First-principles data

According to r2SCAN meta-GGA, Sc6Ir2O (space group P21/c) has a mean screening shift of the Sc 2p3/2 core level of 0.21 eV.